First-principles data

- B-Nb2O5 (space group C2/c), lanthanum at the niobium position (La_{Nb}): r²SCAN (remark: this charge state isn't settled) dNN(La–O) at q = +4 2.22 Å, distance of the La atom from the lattice site, charge +4 0.66 Å
- GaEt3 adsorbed on bare GaAs(110), coverage 0.74 per nm², intact: ωB97M-V//r2SCAN+rVV10 (remark: the same calculation in r2SCAN+rVV10 missed its lab check; at best metastable, as a reacted form is lower in r2SCAN+rVV10) adsorption energy, defined as E(adsorbate/surface) − E(surface) − E(free adsorbate) -1.29 eV
- 4H-SiC (space group P63mc), Ga on Si's site next to vanadium (V, which isn't a vacancy) on Si's site, 4H polytype, charge -1, spin 1/2, on the hexagonal site of Si and the quasi-cubic site of Si, about Cs symmetry, nucleus: Si with 4 C at 1.86 to 1.89 Å, 3.1 Å from the atom with the most spin, mean of 4 alike: DD-PBE0 on HSE06 geometries (remark: the isotropic part lacks core polarization) A_iso(²⁹Si) -29.0 MHz, ²⁹Si anisotropic hyperfine parameter b (with A∥ = a + 2b) -1.59 MHz
- Co(CH2CHCH2)(CO)3_ad → Co(CH2CHCH2)(CO)2_ad + CO_ad on Co-precovered CoSi2(111) (Si-term., 6.1 Co_ad/nm²), 1.49 nm² cell: optB88-vdW//rev-vdW-DF2 (remark: the same calculation in rev-vdW-DF2 missed its lab check on clean surfaces' barriers; the barrier may be far too high, as the path may not begin at the reactant's lowest pose) apparent activation barrier, referenced to the gas-phase reactant -2.19 eV
- CuAu-type InGaAs2, diffusion of arsenic-site selenium via arsenic vacancies, an ordered alloy, path: the lowest for long-range travel within one plane, charge +2: r²SCAN (remark: the pair may not be bound; a rival form or path lies close; not checked against measurements) ΔVm (> 0 if the migration barrier rises under compression) 9.8 Å³, ∂Em/∂ε_biax in the (001) plane, tensile strain positive -145 meV/%, minimum strain derivative of the migration barrier over orientations, for tensile strain under uniaxial stress along [100] of the tetragonal cell -101 meV/%, highest slope of migration energy versus tensile strain among orientations, uniaxial stress along [100] (tetragonal axes) -42 meV/%
- clean Ru(0001), band of the bend of CH bonded to two C and Ru (mixed with the C-C stretch of CH bonded to two C and Ru; the highest in wavenumber of 6 such; 2 modes per cell) at the reacting site before the step C5H5* → C5H4* + H* (earlier: Cp is adsorbed alone), 1.0 nm² cell: rev-vdW-DF2 (remark: such values missed their lab check in r2SCAN+rVV10) intensity-weighted average harmonic wavenumber 1333 cm-1
- AlAs (F-43m) with S on 3.12% of the As sites (6.8×10²⁰ cm⁻³), periodic array of neutral dopants, at the undoped r2SCAN lattice, no spin-orbit coupling: HSE06 on r2SCAN geometries (remark: this method missed its lab check) computed energy gap change of the dopant-free host with an equal number of excess electrons in a homogeneous neutralizing background -0.037 eV, optical effective mass m*_opt of the dopant-free host with as many extra electrons and a uniform neutralizing background 0.393 m0, Drude plasma frequency of the pristine host with the same electron concentration and a uniform compensating background 1.55 eV
- a 3-atom Sn cluster on β-Si3N4(10-10) with 4.5 NH2 and 4.5 NH per nm², lowest form found, unreacted with the surface: PBEsol (remark: the same calculation in r2SCAN+rVV10 missed its lab check; may include a change of the surface itself; the program warned about an electronic state) average energy per atom needed to remove all atoms of the cluster from the surface to vacuum as free atoms 2.38 eV
- monoclinic ZrO2 (space group P2_1/c), complex of chlorine at the oxygen position and yttrium at the zirconium position (Cl_{O}–Y_{Zr}), charge -1, spin 1/2, on the O site with 3 Zr at a mean 2.09 Å, about C1 symmetry, nucleus: Cl with 2 Zr at 2.44 to 2.46 Å, 3 O at 2.62 to 2.75 Å and 1 Y at 2.67 Å, part of the defect, 2.46 Å from the atom with the most spin: DD-PBE0 on HSE06 geometries (remark: the isotropic part lacks core polarization) ³⁵Cl isotropic HFCC -2.44 MHz, A_aniso(³⁵Cl) (A∥ = A_iso + 2A_aniso) -0.37 MHz
- aniline adsorbed on GaN(0001), with three F for every four top Ga atoms, coverage 0.95 per nm², intact: r2SCAN+rVV10 (remark: the slab has an unscreened polarization field; a bond of the surface opens) deformation energy of the substrate 2.59 eV, energy cost of distorting the adsorbate from its free geometry to its adsorbed geometry 0.25 eV, interaction term of the adsorption energy, with adsorbate and surface in their deformed geometries -6.09 eV, ΔEc,nl on adsorption (nonlocal dispersion term) -0.59 eV
- amorphous ternary oxide containing gallium and zinc in a mole ratio of 5 to 1, Ga atom (bonded to 4 O; 2.73 Å from the defect) at an O vacancy with one H 3.9 Å away (charge +1; as H on metal; the missing O was bonded to 3 Ga; the metals nearest to the vacant site are Ga at 1.8 Å, Ga at 2.1 Å, Ga at 2.4 Å, Ga at 2.9 Å and Ga at 3.2 Å): LAK on r2SCAN geometries (remark: such values missed their lab check; a learned potential made the glass; the sign means little, as η is near 1) ⁷¹Ga quadrupole coupling constant (C_Q) 13.3 MHz
- MgO (space group Fm-3m), Al on Mg's site next to B on Mg's site, charge +1, Cs symmetry, local vibrational mode: the highest of 3: r²SCAN (remark: its lab check passed, but had no case like this) harmonic wavenumber 774 cm-1, harmonic LVM frequency for ¹⁰B instead of ¹¹B at the defect B site 800 cm-1
- Na-substituted wurtzite ZnO, 4.17% on cation sites, with 2.08% of O sites vacant to compensate, stress-free, one quasi-random Zn46Na2O47 cell, lowest unconstrained path found for polarization reversal in 48 formula units: HSE06 on r2SCAN+rVV10 geometries computed Eg (at the transition state) 2.47 eV
- cubic InP (space group F-43m), arsenic on the indium sublattice at the P-core 30° Shockley partial dislocation, Burgers vector 1/6⟨112⟩, line along ⟨110⟩, glide plane (111), core structure: glide set, with its core atoms paired along the line, one defect per 16.7 Å of line: r²SCAN (remark: this method missed its lab check in Si) binding energy to the dislocation (positive = attractive) at a Fermi level 0.49 eV above the VBM 0.72 eV, binding energy to the dislocation (positive = attractive) at a Fermi level 0.99 eV above the VBM 0.87 eV
- bixbyite In2O3 (space group Ia-3), Ge on In's site next to N on O's site, in its lowest form at each charge: r²SCAN (remark: the supercell may bias an open shell's anisotropy; not checked against measurements) (dE_f/dε_∥)_min over orientations, (001) biaxial strain, tension positive, q = +3, EF = E_VBM -115 meV/%, upper bound over defect orientations of the formation energy change per unit tensile biaxial strain in the (001) plane, charge +3, Fermi level at VBM 62 meV/%, lowest slope of formation energy vs. tensile strain among defect orientations, uniaxial stress along [110], charge +3, Fermi level at the valence band maximum -85 meV/%, formation energy change per unit tensile strain under [110] uniaxial stress, highest value over orientations, q = +3, EF at the valence band maximum 49 meV/%
- threefold-coordinated As with a dangling bond (bonded to one Al, one Ga and one In) near the interface of Al2O3 on As-terminated (001) In0.5Ga0.5As, 1.0 Å into the In0.5Ga0.5As from interface 2, the lower As-terminated (001) face of In0.5Ga0.5As against Al2O3, total charge 0, reaction: As-H + NH3 → As-NH2 + H2: RPBE (remark: one path at one site in one model; not checked against measurements) relative energy of the initial configuration (zero: neutral passivated defect alone + gaseous NH3) 1.09 eV, transition-state energy relative to the isolated neutral passivated site and gas-phase NH3 3.15 eV, final-state energy minus the summed energies of the separate neutral passivated site and gas-phase NH3 molecule 2.11 eV